DFT results

r²SCAN run on NbAu3 intermetallic [Pmmn] finished: heat of formation = -0.08 eV/atom
r2SCAN-L run on CaPd5AlGa intermetallic [Cmcm] (remark: doubtful: it includes the strain energy of another functional's geometry) finished: heat of formation = -0.70 eV/atom
MACE-MPA-0 (machine-learned potential) run on IrCu3Al4 intermetallic [Cmmm] finished: heat of formation = -0.39 eV/atom
LDA run on Rb2NaP (rubidium sodium phosphide) [P63/mmc] finished: heat of formation = -0.31 eV/atom